DFT results

DFT (PBE) predicts that Cl substituting for O (6-fold site) in BaTiO3 in Cmm2 (under +2.4% of biaxial strain in the (110) plane, 1 in 18) has a length of lattice vector a of 5.718 Å, a b lattice parameter of 5.773 Å, a c-axis length of 4.304 Å, a mean dopant-site bond length (CN = 2) of 2.414 Å and a relative change in volume per atom of 2.493 %.
DFT (PBE) predicts that a sheet of Bi2Se2Te has a length of lattice vector a of 4.267 Å and a z_max − z_min of the atomic positions of 7.301 Å.
PET-OMat-S (machine-learned potential) gives the neutral Mo vacancy (site 2 of 2) in TaWMo₂P₄ in Amm2 (24-atom supercell, elemental reference states) a formation enthalpy of 2.33 eV.
r2SCAN meta-GGA predicts that a neutral Li interstitial in LiHS in Ama2 (48-atom supercell, elemental reference states) (remark: doubtful: it includes the strain energy of another functional's geometry) has a formation enthalpy of 1.15 eV.